* gaseous POBr3, name: tribromooxophosphorus: G0W0@ωB97X-D3(BJ)//ωB97X-D3(BJ) binding energy of occupied level 1 (counted from the highest, with levels of like energy grouped) 11.2 eV, binding energy of occupied level 2 (counted from the highest, with levels of like energy grouped) 11.2 eV, binding energy of occupied level 3 (counted from the highest, with levels of like energy grouped) 11.9 eV, binding energy of occupied level 4 (counted from the highest, with levels of like energy grouped) 12.6 eV, binding energy of occupied level 5 (counted from the highest, with levels of like energy grouped) 14.8 eV, binding energy of occupied level 6 (counted from the highest, with levels of like energy grouped) 15.5 eV
* P42/nmc tetragonal HfO₂, Ba on 6.25% of cation sites, compensating O vacancies on 3.12% of O sites, epitaxial constraint: polar phase (001), biaxial strain -2%, orientation of lowest energy for this phase, 1 SQS, Hf₃₀Ba₂O₆₂: r2SCAN (remark: not checked against measurements; the tetragonal cell is distorted, and is tetragonal only on average) mean optical permittivity 4.65
* ordered Hf₀.₅Zr₀.₅O₂ [Pc, no. 7], substitutional N on the O site adjacent to substitutional N on the O site, polar orthorhombic phase, Hf and Zr in alternate (001) planes, charge +1, spin 1/2, on the O site with 1 Hf and 2 Zr at a mean 2.11 Å and the O site with 1 Hf and 2 Zr at a mean 2.11 Å, about C1 symmetry, nucleus: N with 1 N at 1.36 Å, 1 Zr at 2.06 Å and 1 Hf at 2.16 Å, part of the defect and with the most spin: r2SCAN on HSE06 geometries (remark: in a test radical the isotropic part was over 25% off the all-electron value) isotropic ¹⁴N hyperfine coupling a 34.6 MHz, axial ¹⁴N hyperfine coupling b (A∥ = a + 2b) 27.7 MHz
* the gas-phase oxidative addition Cu(acac) + CH4 → CuH(acac)(CH3), acac: acetylacetonate: r2SCAN-D4 on a saddle from the learned potential OrbMol-v2 (remark: not checked against measurements; DFT didn't confirm this saddle) transition-state electronic energy relative to the separated reactants (triplet path) 284.4 kJ/mol
* fifth transition state in the aqueous cleavage of the Si-N bond of SiF3-N(SiH3)2 (a cluster model of silicon nitride) by H2O2 (keeping its O-O bond), 3 further explicit waters, etchant at 1 mol/L, associative path; at this point: 3 H transfers: B3LYP-D4/C-PCM Si-N distance (bond to the leaving group) 2.004 Å, magnitude of the imaginary frequency 616 cm-1
* amorphous indium-gallium oxide (3:1 In:Ga), O atom (bonded to 3 In and 1 Ga at 2.02 to 2.64 Å), no defects, quench #5: r2SCAN with semicore states (remark: such values missed their lab check; a learned potential made the glass) quadrupole coupling C_Q of ¹⁷O 2.63 MHz
* non-crystalline In–Ga–Zn oxide with [In]:[Ga]:[Zn] = 10:1:1, O atom (bonded to 4 In; 3.47 Å from the defect) at interstitial H (charge +1; as a hydroxyl; nearest metals In at 2.7 Å, In at 2.7 Å, In at 2.7 Å, In at 3.2 Å and In at 3.2 Å): HSE06 on r2SCAN geometries (remark: such values missed their lab check; a learned potential made the glass; the structure isn't a minimum in HSE06) quadrupole coupling C_Q of ¹⁷O 2.16 MHz
* wurtzite-type Al₀.₆₇Sc₀.₃₃N(0001) capacitor with Ti-terminated TiN(111) electrodes at zero bias, 8 cation planes thick, ordered alloy with zigzag chains of the rarer cation, rock-salt TiN strained to fit the film, abrupt single-domain model, with Al in place of all the outermost cations at its top interface: RPBE on r2SCAN+rVV10 geometries (remark: not checked against measurements; the electrode is strained by up to 5.6%) difference between the polarities in the two interfaces' mean electron barrier (polarized up minus down) -0.11 eV, energy difference between the polarities (polarized up minus down) 0.14 J/m²
* otherwise H-covered diamond(111), reaction H(g) + F* → HF(g) (abstraction by a radical) at a surface C atom, a neighbouring C bears H, 0.88 nm² cell: transition-state theory on rev-vdW-DF2//r2SCAN+rVV10 (remark: r2SCAN+rVV10 missed its lab check on barriers) log10 of the rate of crossing the barrier in s⁻¹ (from the gas at 1 Torr, per free site, 700 °C) 3.4, log10 of the rate of crossing the barrier in s⁻¹ (from the gas at 1 Torr, per free site, 900 °C) 3.8, log10 of the rate of crossing the barrier in s⁻¹ (from the gas at 1 Torr, per free site, 1100 °C) 4.2
* adsorbed NH₂ → adsorbed NH + adsorbed H on θ-CuAl₂(101) with Al/Cu termination: rev-vdW-DF2 (remark: this method missed its lab check) activation barrier from the adsorbed reactant 1.39 eV
* α-cristobalite SiO2(101) with 4.9 single silanols per nm², reaction O-SiH3* + Me2NNH2 → O-SiH2(NHNMe2)* + H2 (co-reactant's ligand exchange; following O-H* + SiH3(NiPr2) → O-SiH3* + HNiPr2; the grafted Si is bonded to one O of the surface), 1.63 nm² cell: r2SCAN+rVV10 (remark: not checked against measurements) adsorption energy before reaction (negative if bound) -0.95 eV, reaction energy (from the separated reactants to the separated products) -0.86 eV, reaction energy (from the separated reactants to the separated products, at the best site found) -1.21 eV, reaction energy (from the separated reactants to the adsorbed products, before desorption) -0.96 eV, desorption energy of the gaseous product 0.10 eV
* C₂H₅ on F/Ru(0001) at an F precoverage of 11.8 atoms/nm², A = 1.02 nm²: rev-vdW-DF2 (remark: the layer rearranges into a higher form than its reference, and a lower one may exist) net Bader charge on the adsorbate 0.04 e, work function change on adsorption -0.56 eV, highest harmonic wavenumber of the adsorbate 3059 cm-1
* wurtzite AlN [P6₃mc, no. 186], substitutional W on the Al site, charge 0, spin 3/2, about Cs symmetry, nucleus: Al with 4 N at 1.88 to 1.90 Å, 3.2 Å from the atom with the most spin: DD-PBE0 on HSE06 geometries (remark: the ground state is unsure) quadrupole coupling eQVzz/h of ²⁷Al -0.89 MHz, net spin on the atom (in its Voronoi cell) 0.010 electrons
* RuSi [Pm-3m], Ir migration by the vacancy mechanism, on Si's site, paired with a vacancy of Si, rich limits set by the pure elements or spontaneous vacancies, ignoring other compounds: optB86b-vdW on r2SCAN geometries (remark: the same calculation in r2SCAN missed its lab check; an upper bound; diffusion in real samples may be far faster) activation energy of diffusion with equilibrium vacancies (Ru-rich) 1.52 eV, activation energy of diffusion with equilibrium vacancies (Si-rich) 2.12 eV
* isolated Sn(ads) at step B (triangular microfacet) of Ir(111): RPBE energy at the step's foot relative to the terrace -0.571 eV
* Hf(NMe2)4 adsorbed on Ge(111), with one Cl on each top Ge atom, undissociated, 0.80 molecules/nm²: r2SCAN+rVV10 (remark: not checked against measurements; the gap nearly closes, so it's sensitive to the cell and method) adsorption energy (negative if bound) -0.62 eV
* SiF₄* → SiF₃* + F* on Si-terminated Mo₃Si(110) with 14.8 Si/nm² preadsorbed, A = 1.35 nm²: harmonic transition-state theory on RPBE//rev-vdW-DF2 (remark: the surface itself rearranges; the layer rearranges into a higher form than its reference, and a lower one may exist; an adsorbed state may be short-lived; the layer has a lower arrangement that the search missed) log10 of the backward rate constant in s⁻¹ (300 °C, per site at unit coverages) -3.8
* beta-Ga2O3 [C2/m], Au on Ga's site, charge +1, spin 1/2, on the Ga site with 6 O at a mean 2.00 Å, about C1 symmetry, nucleus: Ga with 6 O at 1.91 to 2.19 Å, 3.17 Å from the atom with the most spin: DD-PBE0 on HSE06 geometries quadrupole coupling eQVzz/h of ⁶⁹Ga 17.0 MHz, net spin on the atom (in its Voronoi cell) -0.002 electrons
* rhombohedral InGaZnO₄ (R3m) with La substituting for 11.1% of the In (1.4×10²¹ dopants per cm³), Ga and Zn ordered into separate layers, periodic impurities in the neutral charge state, lattice vectors from r2SCAN before doping, SOC off: LAK on r2SCAN geometries (remark: not checked against measurements) shift of the valence band edge on doping (aligned at the host's cores) 0.008 eV, spectral weight kept by the valence band edge 98 %, share of the valence band edge on La 0.1 %, shift of the conduction band edge on doping (aligned at the host's cores) 0.169 eV, spectral weight kept by the conduction band edge 93 %, share of the conduction band edge on La 0.4 %
* a bilayer of WSiGeN4 (N-Si-N-W-N-Ge-N from the bottom) on MoSi2N4 midway between AbBcBbA BaAcAaB and AbBcBbA CbBaBbC stacking, sites lettered from the bottom, anions in capitals, strained to a common lattice: HSE06-D3(BJ) on r2SCAN+rVV10 geometries (remark: not checked against measurements; sensitive to the layer spacing, which this method didn't relax) energy relative to AbBcBbA BaAcAaB stacking 53.95 meV per unit cell
* monoclinic ZrO2 [P21/c], Ba on Zr's site, net spin 1 μB at charge +1 and 0 μB at charge 0: HSE06 (remark: the same atoms are lower as another defect; such barriers missed their lab check, and real ones can be far lower) classical capture barrier from the configuration-coordinate curves (electron capture at charge +1) 1.42 eV
* hydroxylated (0001) surface of α-Al₂O₃ with a bridging OH density of 15.3 nm⁻², surface O atom (bonded to H and 2 Al, and to Ga of the adsorbate; 0.1 Å above the adsorbate-free surface's top heavy atom) beside the adsorbed product of the step O-H* + O-GaEt2* → (O)2GaEt* + C2H6 (earlier: GaEt3 binds at O-H and loses Et as C2H6), surface coverage 0.73 nm⁻²: r2SCAN on r2SCAN+rVV10 geometries (remark: the product may have lower forms) Bader charge of O (ground state) -1.42 e, Bader charge of O (with the core hole, counting its charge) -0.90 e
* the reactant complex of the gas-phase abstraction Rh(cod)Cp + F → Rh(cyclo[CH2CH2CHCHCH2CHCHCH])Cp + HF, doublet; cod: 1,5-cyclooctadiene: r2SCAN-D4//ωB97X-D3(BJ) (remark: not checked against measurements) enthalpy at 298 K relative to the separated reactants -218.6 kJ/mol
* non-crystalline In–Ga–Zn oxide with [In]:[Ga]:[Zn] = 1:3:6, O atom (bonded to 1 Ga and 2 Zn at 1.85 to 1.97 Å) (the lower in coupling of 2 such), no defects, quench #6: LAK on r2SCAN geometries (remark: such values missed their lab check; a learned potential made the glass) quadrupole coupling C_Q of ¹⁷O 3.43 MHz